Within r2SCAN, a freestanding NW (wire axis ∥ [111], D = 0.57 nm) of Nb (Im-3m) (4 atoms per unit cell) (remark: magnetic here, unlike the bulk, perhaps spuriously) is found to have a g(EF), electronic density of states per atom at the Fermi level of 0.917 states/(eV atom). Within RPBE//r2SCAN+rVV10, the reaction O-Si(nPr)Cl2* + H → O-SiCl2* + C3H8 (ligand's removal by a hydrogen atom; following O-H* + Si(nPr)Cl3 → O-Si(nPr)Cl2* + HCl; the grafted Si is bonded to one O of the surface) on OH-terminated α-cristobalite SiO2(101), 4.9 single SiOH/nm² (cell cross-section 1.63 nm² parallel to the surface) (remark: not checked against measurements) is found to have an activation barrier from the adsorbed state of 0.92 eV, an ETS relative to separated reactants of 1.02 eV, a reverse barrier height with respect to an intermediate of 1.81 eV and an energetic span δE, max(Ej − Ei) with state j after state i, desorption included of 1.02 eV. The band of the twist of SiH2 bonded to two Si (mixed with the rock of SiH3 bonded to Si; wag of SiH2 bonded to two Si; one mode per cell) at the reacting site after the step Si2H6(g) → Si2H5* + H* (at the two atoms of one dimer (bare Si and bare Si)) on otherwise H-covered Si(001)-2×1 (2.4 nm² cell) was studied in PBEsol (remark: not checked against measurements; the product may have lower forms), where its IR band intensity per simulation cell (electric field along the surface normal) equals 6.5 km/mol. Within HSE06 at r2SCAN's lattice, the C-N pair (C_Si–N_C) in 4H-SiC (P6_3mc) (4H structure, net charge +1, Cs-symmetric geometry) is found to have a mean C–C distance (defect C to 3 neighbours) of 1.526 Å and an average distance between the defect N atom and 3 neighboring Si atoms of 1.780 Å. N on O's site in amorphous InGaZnO4 of low density (5.24 g/cm³) (mean over sites) was studied in r2SCAN (remark: a learned potential made the glass; not checked against measurements, and a related check on crystals missed; a single hole may be bound too weakly), where its correlation energy U including structural relaxation equals 0.72 eV. interstitial H near the interface of amorphous Al2O3 on amorphous In3GaZn2O8 (0.5 Å into the amorphous Al2O3 from interface 2, bonded to 1 O at charge +1, bonded to 1 In + 1 Zn at charge -1) was studied in HSE06 (remark: one site in one model; one charge is only metastable; its depth differs with its charge; this method missed its lab check), where its thermodynamic transition level ε(+1/0) relative to the valence band maximum of amorphous In3GaZn2O8 equals 5.88 eV, its depth of the (+1/0) defect level below the conduction band edge of amorphous In3GaZn2O8 equals -3.62 eV, its thermodynamic transition level ε(+1/0) relative to the valence band maximum of amorphous Al2O3 equals 6.37 eV, its depth of the (+1/0) defect level below the conduction band edge of amorphous Al2O3 equals -0.93 eV, its thermodynamic transition level ε(+1/-1) relative to the valence band maximum of amorphous In3GaZn2O8 equals 3.51 eV and its depth of the (+1/-1) defect level below the conduction band edge of amorphous In3GaZn2O8 equals -1.25 eV. Within rev-vdW-DF2 with spin-orbit coupling, a 4-layer stack of BN in Ab Bc Ca Ab stacking (sites lettered from the bottom, anions in capitals) (remark: not checked against measurements) is found to have a VB edge position at K relative to E_vac on the upper side of -5.622 eV, a layer 1 contribution to the VBM (layers counted from the bottom) of 100 %, a layer 2 contribution to the VBM (layers counted from the bottom) of 0.00 %, a layer 3 contribution to the VBM (layers counted from the bottom) of 0.00 %, a layer 4 contribution to the VBM (layers counted from the bottom) of 0.00 % and a CB edge position (M point) vs. top vacuum level of -1.593 eV. an N vacancy near the interface of pseudomorphic Al0.25Ga0.75N on GaN(0001) (4.2 Å into the GaN from interface 1, the Ga face, (0001), of GaN against Al0.25Ga0.75N, at a site bonded to 4 Ga, Fermi level at the VBM of GaN, against N2 molecules) was studied in r2SCAN (remark: one site in one model; not checked against measurements), where its ΔEf, charge state +3 equals 2.00 eV, its ΔEf, charge state +2 equals 1.94 eV, its ΔEf, charge state +1 equals 1.83 eV, its ΔEf, charge state 0 equals 4.27 eV and its ΔEf, charge state -1 equals 6.86 eV. A Sn-for-P substitution in zinc-blende AlP (F-43m) (net charge -1 e) was studied in r2SCAN, where its Sn displacement from the ideal lattice site equals 0.00 Å. Within transition-state theory on HSE06-D3(BJ)//r2SCAN+rVV10, HfI4 adsorbed on non-crystalline Al2O3 with 7.2 surface OH groups per square nanometer (1.11 nm² surface unit cell, gas-phase pressure of 10 Pa) (remark: not checked against measurements; includes a surface proton's move; one patch of a glass that a learned potential made; the slab has a lower form) is found to have a log10 of the equilibrium site occupancy (fraction of sites) by the intact molecule at 250 °C, neglecting reactions of 0.0. CH2CHCCH on the Al-terminated (001) surface of θ-phase CuAl2 was studied in detailed balance with unit sticking on optB88-vdW//rev-vdW-DF2 (remark: the same calculation in rev-vdW-DF2 missed its lab check on binding energies), where its desorption rate constant at 200 °C, log10(k/s⁻¹) equals -9.6, its desorption rate constant at 300 °C, log10(k/s⁻¹) equals -4.6 and its desorption rate constant at 400 °C, log10(k/s⁻¹) equals -1.1. A freestanding NW (wire axis ∥ [100], D = 1.04 nm) of CoSi2 (Fm-3m) (wire stoichiometry Co12Si24, 36 atoms in the 1D unit cell) was studied in PBEsol on rescaled r2SCAN geometries (remark: not checked against measurements), where its excess energy with respect to bulk at 0 K equals 0.671 eV per atom and its excess energy per unit nominal surface area at 0 K equals 2.23 J/m². the gas-phase dissociation AlF3(NCMe) → AlF2(NCMe) + F (NCMe: acetonitrile) was studied in PBE0-D3(BJ)//ωB97X-D3(BJ) (remark: not checked against measurements), where its bond dissociation energy at 0 K equals 6.87 eV. a single Mn adatom at a close-packed step of Cu(100) was studied in transition-state theory on PBEsol with r2SCAN+rVV10's prefactor (remark: the same calculation in r2SCAN+rVV10 missed its lab check on barriers; the prefactor is assumed, and may be tenfold off), where its exchange rate per path for step descent at 25 °C equals 3800 s⁻¹, its exchange rate per path for step descent at 100 °C equals 240000 s⁻¹, its exchange rate per path for step descent at 250 °C equals 2.7e+07 s⁻¹ and its exchange rate per path for step descent at 400 °C equals 3.7e+08 s⁻¹. Within r2SCAN-D4//PBE0-D3(BJ), the gas-phase reaction GaMe2(OEt) → GaMe(OEt) + Me (remark: not checked against measurements) is found to have a bond-breaking enthalpy at 298 K of 287.5 kJ mol⁻¹. Within HSE06, the vacancy-H pair (V_P–H_i) in InP (most favourable atomic arrangement for each defect charge) (remark: it may have changed its form) is found to have a formation energy relative to the unstrained crystal at -2% biaxial strain in the (001) plane, most stable orientation, defect charge +2, Fermi energy at the valence band edge of 150 meV. Within rev-vdW-DF2, CH2CHCC on the Al/Ir-terminated (110) surface of IrAl (remark: this method missed its lab check) is found to have a formation energy relative to CH4(g) and H2(g) of 5.15 eV. thermal ALD of TiAl on Al-terminated γ-TiAl(110) from Ti(N(CH3)2)2Cl2, then AlCl3, then H2 (doses: 10 Pa for 2 s then 100 Pa for 10 s then 100 Pa for 10 s, with 5 s purges) was studied in a mean-field microkinetic model on r2SCAN+rVV10//rev-vdW-DF2 (worse than guessing on published processes) (remark: this model missed its lab check; growth from the precursor alone may be false; the model has no sink for the precursor's carbon, so any that stays limits growth; saturation is unsure, as dense layers rebuild the surface; the slab's lower magnetic state isn't used; no growth of TiAl; that may be false, as this functional puts deposition too far uphill), where its net Al GPC at 200 °C equals 0.00 atoms/nm² and its net Ti GPC at 200 °C equals 0.00 atoms/nm². An ordered monolayer of the thiol C7H8S (R-SH → RS* + ½ H2, R = benzyl) on clean ruthenium (0001) surface (packing density 4.54 molecules/nm², 2 per supercell) was studied in r2SCAN+rVV10 on rev-vdW-DF2 geometries (remark: not checked against measurements), where its energy of reaction per attached molecule starting from the unfunctionalised substrate and the gas (negative if downhill) equals -2.65 eV and its Φ_bare equals 5.16 eV. nitrogen substituting for oxygen in amorphous indium gallium zinc oxide (In:Ga:Zn = 1:1:2) (former O site (originally 2 × Zn at 1.94/2.00 Å, 1 × In at 2.12 Å, 1 × Ga at 2.14 Å)) was studied in HSE06 (relaxed in HSE06) (remark: a learned potential made the glass; not checked against measurements, and a related check on crystals missed; one site in one model), where its correlation energy U including structural relaxation equals 0.03 eV. the reactant complex (RC) for CH3CH2OH + SiCl(OSiH3)3 → HCl + Si(OSiH3)3(OCH2CH3) in the gas phase (singlet; second reactant: a molecular model of a chloride; surface modeled: silica) was studied in PW6B95-D3(BJ)//ωB97X-D3(BJ) (remark: not checked against measurements), where its 298 K enthalpy referenced to the isolated reactants equals -30.3 kJ mol⁻¹. A Ga atom (neighbours O at 1.82, 1.83, 1.84 and 1.90 Å; nearest metal Ga at 3.05 Å; 4.78 Å from the defect) at an O vacancy holding one H (charge 0; as H on metal; the missing O was bonded to 3 Ga; nearest metals Ga at 1.6 Å, Ga at 1.9 Å, Ga at 2.1 Å, Ga at 3.6 Å and Ga at 3.6 Å) in amorphous gallium zinc oxide with an atomic Ga:Zn ratio of 2:1 was studied in HSE06 on r2SCAN geometries (remark: not checked against measurements; a learned potential made the glass; this method's Ga and In couplings were 30 to 70% too small in two measured radicals; the isotropic part lacks core polarization; this form is never the stable one in HSE06), where its ⁶⁹Ga isotropic hyperfine coupling constant equals 57.8 MHz, its ⁶⁹Ga principal hyperfine coupling (smallest in magnitude) equals 55.8 MHz, its gallium-69 principal hyperfine parameter A of intermediate magnitude equals 56.0 MHz and its principal ⁶⁹Ga HFCC (largest in magnitude) equals 61.6 MHz. a peroxo species hosting self-trapped holes (charge state +2) in the amorphous phase of In2O3 (localized within a few Å of an O site at the valence band maximum, originally coordinated by three In at 2.06, 2.12 and 2.35 Å) was studied in DD-PBE0 (remark: a learned potential made the glass; not checked against measurements, and a related check on crystals missed; one site in one model), where its transition level (2+/0) below Ec equals 1.02 eV and its transition level (2+/0) above Ev equals 1.58 eV. fluorine substituting for oxygen in amorphous indium gallium zinc oxide (In:Ga:Zn = 1:3:2) (oxygen position formerly bound to gallium (1.84 Å), zinc (1.88 Å) and indium (2.22 Å)) was studied in DD-PBE0 (remark: a learned potential made the glass; not checked against measurements; one site in one model), where its energy of reaction of ½F2 with the oxygen vacancy of charge 0 to give a filled site of charge +1 (Fermi level at the bottom of the conduction band, negative if energetically favourable) equals -3.74 eV and its energy of reaction of ½F2 with the oxygen vacancy of charge +2 to give a filled site of charge +1 (Fermi level at the bottom of the conduction band, negative if energetically favourable) equals -5.48 eV.